{"compound": "hexagonal lithium borohydride", "space_group": "P63mc", "method": "DFT-HSE06", "electronic contribution to the dielectric constant": 2.34, "index of refraction (n)": 1.53, "refractive index anisotropy (Δn)": 0.034, "reflectance R (hν < Eg)": 0.044, "electronic polarizability αe [Å³ per formula unit]": 4.03}
{"compound": "CuGa(SO4)2", "space_group": "C2/m", "method": "DFT-r2SCAN", "electronic contribution to the dielectric constant": 2.81, "ε_ionic": 3.93, "index of refraction (n)": 1.68, "refractive index anisotropy (Δn)": 0.058, "reflectance R (hν < Eg)": 0.064, "electronic polarizability αe [Å³ per formula unit]": 13.6}
{"compound": "LiBa4Sb3O12", "space_group": "Im-3m", "method": "DFT-HSE06", "electronic contribution to the dielectric constant": 3.89, "index of refraction (n)": 1.97, "refractive index anisotropy (Δn)": 0.000, "reflectance R (hν < Eg)": 0.107, "electronic polarizability αe [Å³ per formula unit]": 32.7}
{"compound": "Tm(SeO3)Cl", "space_group": "Pnma", "method": "DFT-HSE06", "electronic contribution to the dielectric constant": 3.08, "index of refraction (n)": 1.75, "refractive index anisotropy (Δn)": 0.087, "reflectance R (hν < Eg)": 0.075, "electronic polarizability αe [Å³ per formula unit]": 10.5}